Computed values

Task: estimate the r2SCAN result for Cs2KTeH (P4/mmm) (remark: doubtful: it includes the strain energy of another functional's geometry).
Answer: energy of mixing from K3TeH and Cs3TeH in the Pm-3m structure 34.99 meV/atom